Calculated properties

According to r2SCAN+rVV10, NaYIn$_{2}$Br$_{6}$ (R3, no. 146) has an electron occupation of the 4d subshell per yttrium atom of 1.7, an electron occupation of the 5s subshell per indium atom of 2.0, a centre of gravity of the occupied In 5s states with respect to the top of the valence band of -2.01 eV, an electron occupation of the 5p subshell per indium atom of 0.8, an electron occupation of the 4p subshell per bromine atom of 5.4 and a centre of gravity of the occupied Br 4p states with respect to the top of the valence band of -2.08 eV.
At the r2SCAN level, Ba$_{2}$IrGa$_{3}$ (P6$_{3}$/mmc, no. 194) shows an electron occupation of the 5p subshell per barium atom of 5.9, a normalized first moment of the occupied Ba 5p projected density of states about E$_{F}$ of -13.78 eV, an electron occupation of the 5d subshell per iridium atom of 8.2, a normalized first moment of the occupied Ir 5d projected density of states about E$_{F}$ of -2.28 eV, an electron occupation of the 4s subshell per gallium atom of 1.3 and a normalized first moment of the occupied Ga 4s projected density of states about E$_{F}$ of -5.93 eV.
According to r2SCAN, Y$_{3}$Hf$_{3}$CoTe$_{2}$ (P-62m, no. 189) has an electron occupation of the 5s subshell per tellurium atom of 1.6, a normalized first moment of the occupied Te 5s projected density of states about E$_{F}$ of -12.82 eV, an electron occupation of the 5p subshell per tellurium atom of 4.4 and a normalized first moment of the occupied Te 5p projected density of states about E$_{F}$ of -4.63 eV.
According to r2SCAN, Ti$_{8}$MnGa$_{2}$ (Immm, no. 71) has an electron occupation of the 4p subshell per gallium atom of 2.8 and a normalized first moment of the occupied Ga 4p projected density of states about E$_{F}$ of -2.47 eV.
At the r2SCAN+rVV10 level, Y$_{3}$PdTe$_{2}$ (C2/m, no. 12) shows an electron occupation of the 4d subshell per yttrium atom of 2.0, a normalized first moment of the occupied Y 4d projected density of states about E$_{F}$ of -2.67 eV, an electron occupation of the 4d subshell per palladium atom of 9.2, a normalized first moment of the occupied Pd 4d projected density of states about E$_{F}$ of -3.65 eV, an electron occupation of the 5s subshell per tellurium atom of 1.6 and a normalized first moment of the occupied Te 5s projected density of states about E$_{F}$ of -12.30 eV.
At the r2SCAN+rVV10 level, InAsS3 (Pnma) shows an electron occupation of the 5s subshell per indium atom of 0.9, a centre of gravity of the occupied In 5s states with respect to the top of the valence band of -5.86 eV, an electron occupation of the 5p subshell per indium atom of 1.6, an electron occupation of the 4s subshell per arsenic atom of 1.9, a centre of gravity of the occupied As 4s states with respect to the top of the valence band of -10.06 eV and an electron occupation of the 4p subshell per arsenic atom of 2.6.
At the r2SCAN level, Co$_{2}$Mn$_{3}$S$_{8}$ (C2/m, no. 12) shows an electron occupation of the 3d subshell per cobalt atom of 7.6, a centre of gravity of the occupied Co 3d states with respect to the top of the valence band of -1.68 eV, an electron occupation of the 3d subshell per manganese atom of 5.3, a centre of gravity of the occupied Mn 3d states with respect to the top of the valence band of -3.32 eV, an electron occupation of the 3p subshell per sulfur atom of 4.6 and a centre of gravity of the occupied S 3p states with respect to the top of the valence band of -3.33 eV.
According to r2SCAN, La$_{3}$IrSn (Pnma, no. 62) has an electron occupation of the 5d subshell per lanthanum atom of 2.1, a normalized first moment of the occupied La 5d projected density of states about E$_{F}$ of -2.03 eV, an electron occupation of the 4f subshell per lanthanum atom of 0.2, a normalized first moment of the occupied La 4f projected density of states about E$_{F}$ of -1.89 eV, an electron occupation of the 5d subshell per iridium atom of 7.9 and a normalized first moment of the occupied Ir 5d projected density of states about E$_{F}$ of -2.86 eV.